r²SCAN gives HfCuAl5 (P4/mmm) a Fermi-level density of states of 0.45 per eV per atom.

r²SCAN gives potassium (K) (#63) a Fermi-level density of states of 0.74 per eV per atom.

r²SCAN gives LuTiSi (#129) a Fermi-level density of states of 0.44 per eV per atom.

r²SCAN predicts that SrAu₁₀Al₂ (#69) has a Fermi-level density of states of 0.26 per eV per atom.

r²SCAN gives Sc₃Rh₄Ge (#123) a Fermi-level density of states of 0.43 per eV per atom.

r²SCAN gives BaNi₂SnSb (#129) a Fermi-level density of states of 0.60 per eV per atom.

r²SCAN gives tetragonal SrCuO₂ a Fermi-level density of states of 0.051 per eV per atom.

r²SCAN predicts that La2Pd6Ge (C2/m) has a Fermi-level density of states of 0.55 per eV per atom.

r²SCAN gives SrGaTeO₅ (#15) a Fermi-level density of states of 0.084 per eV per atom.

r2SCAN+rVV10 gives Ni₃PdSe₈ (#12) a Fermi-level density of states of 0.32 per eV per atom.

r²SCAN predicts that Pd6PtAu (C2/m) has a Fermi-level density of states of 1.25 per eV per atom.

r2SCAN+rVV10 gives Sn₃Bi (#123) a Fermi-level density of states of 0.57 per eV per atom.

r2SCAN+rVV10 gives Tl5AmS4 (C2/m) a Fermi-level density of states of 0.20 per eV per atom.

r²SCAN gives Ca₃Ru₂Ga₉ (#71) a Fermi-level density of states of 0.52 per eV per atom.

r²SCAN predicts that Ag₃GaBr₂F₆ (#12) has a Fermi-level density of states of 0.33 per eV per atom.

r²SCAN gives ScZrTi (P-3m1) a Fermi-level density of states of 0.82 per eV per atom.

r²SCAN gives ZrIn3 (Pm-3m) a Fermi-level density of states of 0.49 per eV per atom.

r²SCAN predicts that WCo₂B₄ (#71) has a Fermi-level density of states of 0.22 per eV per atom.

r²SCAN predicts that Pd₁₄PtTe (#38) has a Fermi-level density of states of 1.32 per eV per atom.

r²SCAN gives Ca2Pd2Bi (Immm) a Fermi-level density of states of 0.37 per eV per atom.

r²SCAN gives Ba₂Ag₅Ga₃ (#115) a Fermi-level density of states of 0.39 per eV per atom.

r2SCAN+U+rVV10 gives NaAg2CuCl5 (Cmc21) a Fermi-level density of states of 0.28 per eV per atom.

r²SCAN predicts that MgCu6Al2 (C2/c) has a Fermi-level density of states of 0.25 per eV per atom.

r²SCAN predicts that NbRu₂Zn (#123) has a Fermi-level density of states of 0.42 per eV per atom.

r2SCAN+U gives Mn₁₂O₇F₁₇ (#1) a Fermi-level density of states of 0.14 per eV per atom.

r²SCAN predicts that CrFeCoSi (F-43m) has a Fermi-level density of states of 0.47 per eV per atom.

r²SCAN predicts that ordered Ba₀.₅Sr₀.₅RhN (#115) has a Fermi-level density of states of 0.36 per eV per atom.

r²SCAN gives Ca₂Au₉Zn₃ (#21) a Fermi-level density of states of 0.27 per eV per atom.

r²SCAN predicts that La₁₂RuIr₆ (#148) has a Fermi-level density of states of 0.52 per eV per atom.

r²SCAN predicts that LaTa₂Al₄ (#139) has a Fermi-level density of states of 0.62 per eV per atom.

r²SCAN gives Sr₆ScRu₂O₁₂ (#12) a Fermi-level density of states of 0.25 per eV per atom.

r²SCAN predicts that Pd₄InSn (#12) has a Fermi-level density of states of 0.37 per eV per atom.